compound & symmetry & system & method & remark & result \\
\hline
decomposition of N2* to 2 N* on Si-terminated CoSi2(111) & - & - & optB88-vdW//rev-vdW-DF2 & the same calculation in rev-vdW-DF2 missed its lab check; the surface itself rearranges; a much lower path may exist & Ea from the adsorbed reactant 2.13 eV; TS energy vs. gas-phase reactant 2.00 eV \\
C interstitial at the asymmetric Σ75 (3 -4 0)/(2 -11 10) grain boundary in fcc Ir (misorientation 52.2°) & - & MLFF-screened site, rank 2 out of 160 counting from the most stable, areal solute concentration 0.9 atoms/nm² & PBEsol & not checked against measurements & energy change on moving the solute from its most stable site in bulk Ir to this site (negative if bound) -1.68 eV \\
H-covered 4H-SiC(000-1) with bilayer steps & - & reaction H* + H* → H2(g) (recombinative desorption) at an atom of a step's edge and the lower terrace's nearest (Si-H and C-H), 2.62 nm² cell & r²SCAN+rVV10 & not checked against measurements; a state with two lone dangling bonds may have a lower, spin-polarized form & reaction energy ΔEr to the isolated products 3.57 eV \\
O-precovered Ru(0001) (0.25 ML, hcp sites, 2×2) & - & O atom (bonded to O, and to Ru of the surface) of intact adsorbed O3, adsorbed at a surface density of 0.99 × 10¹⁴ per cm² & r²SCAN on r²SCAN+rVV10 geometries & at best metastable, as a reacted form is lower & Q_Bader of O (ground state) -0.40 e; Bader atomic charge q(O) in the core-hole final state, hole charge counted -0.29 e; gain in QTAIM electron population of the adsorbate due to the core hole (exaggerates the charge transfer) 0.77 \\
gas-phase dissociative ionization e⁻ + SnMeBr → SnMe⁺ + Br + 2 e⁻ & - & - & B2GP-PLYP-D3(BJ)//ωB97X-D3(BJ) & not checked against measurements & minimum energy thermochemically required for the reaction at 0 K 10.19 eV \\
hexafluoroacetylacetone (enol) adsorbed on bare rutile TiO2(110) & - & coverage 0.87 per nm², intact & RPBE-D3//r²SCAN+rVV10 & not checked against measurements; depends on the slab's thickness; at best metastable, as a reacted form is lower in r2SCAN+rVV10 & electronic adsorption energy ΔE_ads, exothermic negative -0.82 eV \\
Zr & P63/mmc, no. 194 & I1-type BSF on (0001), ε∥ = −2% (biaxial, in-plane, tension positive) & LDA on r²SCAN geometries & not checked against measurements & planar fault energy 138 mJ/m² \\
alpha-quartz SiO2 & - & germanium-on-silicon substitution next to a fluorine-on-oxygen substitution, charge state +1 & r2SCAN & - & average Bader charge of 3 O atoms 2.1 Å from the defect center -1.40 e; Bader charge on a single Si atom at 2.5 Å from the defect centre 3.26 e; Bader charge on a single O atom at 3.0 Å from the defect centre -1.62 e; Bader charge on a single Si atom at 3.3 Å from the defect centre 3.26 e; Bader charge on a single O atom at 3.3 Å from the defect centre -1.62 e; average Bader charge of 2 O atoms 3.4 Å from the defect center -1.63 e \\
dissociation of CoBr(CO) into Co(CO) and Br in the gas phase & - & - & PBE0-D3(BJ)//ωB97X-D3(BJ) & not checked against measurements & BDE(0 K) 4.20 eV \\
F⁻ + Si(SiH3) dissociation channel of isolated Si(SiH3)F⁻ & - & - & ωB97M-V//ωB97X-D3(BJ) & not checked against measurements & energy change on dissociation at 0 K 3.91 eV \\
ZnInGaO4 & R3m, no. 160 & erbium-on-gallium substitution, BTE-RTA at 300 K, ordered configuration, neutral defect density 1 × 10^20 cm^-3 & HSE06 (partly with r²SCAN force constants) + T-matrix and Boltzmann transport & the same calculation in r2SCAN missed its lab check; the real, disordered material conducts heat much less well & cut-off frequency below which phonon modes account for 50% of the lattice heat conduction 1.5 THz; mean free path below which phonons carry 50% of the heat 230 nm \\
gas-phase dissociative electron attachment e⁻ + SnH(OMe)3 → SnH(OMe)2⁻ + OCH3 & - & - & r²SCAN-D4//ωB97X-D3(BJ) & not checked against measurements & minimum energy thermochemically required for the reaction at 0 K 0.51 eV \\